Calculated properties

compound & space group & functional & result \\
\hline
HfTi3Fe4 & P4/mmm, tetragonal & DFT-r2SCAN & mean Hf Bader volume 12.8 Å³; mean Ti Bader volume 9.6 Å³; mean Fe Bader volume 16.3 Å³ \\
Sr2Hf7O16 & R-3, rhombohedral & DFT-r2SCAN & mean Sr Bader volume 16.0 Å³; mean Hf Bader volume 9.9 Å³; mean O Bader volume 13.2 Å³ \\
TiMoIr6 & P4/mmm, tetragonal & DFT-r2SCAN & mean Ti Bader volume 8.4 Å³; mean Mo Bader volume 11.4 Å³; mean Ir Bader volume 15.8 Å³ \\
spessartine garnet Mn3Al2Si3O12 & - & r²SCAN+U & mean Mn Bader volume 9.8 Å³; mean Al Bader volume 3.1 Å³; mean Si Bader volume 2.8 Å³; mean O Bader volume 12.7 Å³ \\
ZrV2Al4 & I4/mmm, tetragonal & DFT-r2SCAN & mean Zr Bader volume 16.2 Å³; mean V Bader volume 13.7 Å³; mean Al Bader volume 17.2 Å³ \\
Sn5Te4Se & I4/mmm, tetragonal & r²SCAN+rVV10 & mean Sn Bader volume 25.4 Å³; mean Te Bader volume 37.0 Å³; mean Se Bader volume 32.6 Å³ \\
Na6SnO5 & I4mm, tetragonal & DFT-r2SCAN & mean Na Bader volume 8.6 Å³; mean Sn Bader volume 12.2 Å³; mean O Bader volume 18.6 Å³ \\
MgZrPd6 & P4/mmm, tetragonal & DFT-r2SCAN & mean Mg Bader volume 5.5 Å³; mean Zr Bader volume 12.3 Å³; mean Pd Bader volume 17.9 Å³ \\
ScAu2Ga & P63/mmc, hexagonal & DFT-r2SCAN & mean Sc Bader volume 11.2 Å³; mean Au Bader volume 23.4 Å³; mean Ga Bader volume 15.7 Å³ \\
ScCuP2 & P4/nmm, tetragonal & DFT-r2SCAN & mean Sc Bader volume 10.3 Å³; mean Cu Bader volume 11.3 Å³; mean P Bader volume 19.2 Å³ \\
Rb2SrMnI6 & R-3 & r²SCAN+U+rVV10 & mean Rb Bader volume 32.5 Å³; mean Sr Bader volume 20.2 Å³; mean Mn Bader volume 13.6 Å³; mean I Bader volume 54.8 Å³ \\
La2ZnHfO6 & R-3, rhombohedral & DFT-r2SCAN & mean La Bader volume 18.3 Å³; mean Zn Bader volume 8.5 Å³; mean Hf Bader volume 9.5 Å³; mean O Bader volume 12.9 Å³ \\
Ac5As2O10Cl & C2/m, monoclinic & DFT-r2SCAN & mean Ac Bader volume 22.4 Å³; mean As Bader volume 16.4 Å³; mean O Bader volume 15.4 Å³; mean Cl Bader volume 31.6 Å³ \\
Gd2Ni12As7 & P-6, hexagonal & DFT-r2SCAN & mean Gd Bader volume 16.1 Å³; mean Ni Bader volume 11.6 Å³; mean As Bader volume 16.5 Å³ \\
Ca2IrGe3 & Fmmm, orthorhombic & DFT-r2SCAN & mean Ca Bader volume 14.3 Å³; mean Ir Bader volume 30.1 Å³; mean Ge Bader volume 24.9 Å³ \\
Y3BC3 & P4/mmm, tetragonal & DFT-r2SCAN & mean Y Bader volume 14.4 Å³; mean B Bader volume 5.5 Å³; mean C Bader volume 19.4 Å³ \\
NaCaCeF6 & P3 & r²SCAN+U & mean Na Bader volume 8.5 Å³; mean Ca Bader volume 11.3 Å³; mean Ce Bader volume 16.0 Å³; mean F Bader volume 13.6 Å³ \\
Mn2Sc2O7 & Fd-3m, cubic & r²SCAN+U & mean Mn Bader volume 6.6 Å³; mean Sc Bader volume 8.5 Å³; mean O Bader volume 11.4 Å³ \\
La2Ni4Ge3As & P4mm, tetragonal & DFT-r2SCAN & mean La Bader volume 20.9 Å³; mean Ni Bader volume 13.9 Å³; mean Ge Bader volume 18.5 Å³; mean As Bader volume 20.2 Å³ \\
YMg4Ag5 & P4/mmm, tetragonal & DFT-r2SCAN & mean Y Bader volume 16.7 Å³; mean Mg Bader volume 6.4 Å³; mean Ag Bader volume 29.9 Å³ \\
antifluorite Li2Te & - & DFT-r2SCAN & mean Li Bader volume 4.1 Å³; mean Te Bader volume 60.9 Å³ \\
NiSnTe4 & P2/m & r²SCAN+rVV10 & mean Ni Bader volume 13.7 Å³; mean Sn Bader volume 21.4 Å³; mean Te Bader volume 31.7 Å³ \\
Hf3Ru3Ge2Si & P-62m & DFT-r2SCAN & mean Hf Bader volume 13.1 Å³; mean Ru Bader volume 18.4 Å³; mean Ge Bader volume 18.3 Å³; mean Si Bader volume 11.9 Å³ \\
Tb5Tl3 & P63/mcm, hexagonal & DFT-r2SCAN & mean Tb Bader volume 23.1 Å³; mean Tl Bader volume 39.7 Å³ \\